Computed values

We ran DFT-HSE06 on a C–vacancy defect pair (CN–VN) in beta-Si3N4 (charge -1, spin 1/2, on the N site with 3 Si at a mean 1.73 Å and the N site with 3 Si at a mean 1.74 Å, about Cs symmetry, nucleus: N with 3 Si at 1.73 to 1.74 Å, 4.16 Å from the atom with the most spin, mean of 2 alike) and found that its p-projected spin magnetization within the atom's PAW sphere is 0.002 electrons.
We ran DFT-r2SCAN on a Zn atom (bonded to 4 O; 3.73 Å from the defect) at an O vacancy holding one H (charge +1; as H on metal; the missing O was bonded to 2 In, 1 Ga and 1 Zn; nearest metals In at 2.0 Å, In at 2.2 Å, Zn at 2.5 Å, Ga at 2.8 Å and Zn at 3.6 Å) in amorphous 5:1:3 indium-gallium-zinc oxide (remark: such values missed their lab check; a learned potential made the glass; the structure isn't a minimum in HSE06) and found that its ⁶⁷Zn quadrupole coupling constant (C_Q) is 17.9 MHz and its EFG tensor asymmetry is 0.87.
We ran r2SCAN+rVV10 on one HCl molecule in amorphous hydrogenated silicon carbonitride (a-SiCN:H) containing 39 at.% hydrogen (Si36N22C28H54 model) (guest at the transition state in a single cell's bottleneck, centred 0.97 Å from the closest atom of the undisturbed network, shortest nonbonded contact H···H = 1.86 Å) (remark: the glass is a bond-switching model; for the intact gas, which may also react with the glass; the gas reacts beyond the saddle; one of the path's saddles is unconfirmed, so the barrier may be too low; the top is approximate, as no saddle converged) and found that its q_Bader(molecule) is -0.02 e, its molecular bond distance d_mol is 1.281 Å, its largest shift in position of a host atom is 1.78 Å and its glass strain energy is 0.58 eV.
We ran rev-vdW-DF2 on the dissociation of adsorbed HCHO into adsorbed CH2 and O on Ir(211) (remark: this method missed its lab check) and found that its activation energy from the adsorbed reactant is 0.98 eV and its transition-state energy relative to the gas-phase reactant is -0.82 eV.